Compound; Space group; System; Functional; Remark; Result
double perovskite calcium magnesium tungstate; -; point defect H_i; r2SCAN with HSE06 band edges; further charges may be stable; emission width at 300 K (hole capture at charge 0) 0.71 eV
Ni2.25Ag0.75Pt; Pm-3m; random alloy; r2SCAN; -; formation energy 0.05 eV per atom
tetragonal In3Zr; I4/mmm; (101) slab, terminated by In over Zr; r2SCAN; -; work function 4.10 eV
tetragonal Cd4Te2SeS; I-42m; (001) slab, terminated by half a layer of Cd over 2 Te, from the bulk band edges; HSE06; -; ionization energy 5.58 eV
iridium; -; dilute Ge solute; r2SCAN; it replaces Ir; "heat of solution from its element 0.44 eV; heat of solution at saturation 1.11 eV; change of volume 0.2 Å³ per solute atom; strongest binding with a neighbouring vacancy 0.21 eV"
MgS; F-43m; Sc on Mg's site; HSE06; further charges may be stable; "transition level above valence band (+1/0) 3.85 eV; transition level below conduction band (+1/0) 0.68 eV"
rhombohedral SnCdF6; R-3; point defect V_Cd; r2SCAN with HSE06 band edges; further charges may be stable; "zero phonon line (electron capture at charge -1) 2.69 eV; relaxation energy (electron capture at charge -1) 2.07 eV; mean phonon energy (electron capture at charge -1) 39 meV; lower bound on the Huang Rhys factor (electron capture at charge -1) 52.4; classical barrier to nonradiative capture (electron capture at charge -1) 0.05 eV"
Cu(NH3)2Br; C2/c; (001) surface, ending in H over half a plane of Cu and NH; r2SCAN+rVV10; -; "filled surface states above valence top 0.25 eV; tensile surface stress averaged over directions 0.1 N/m"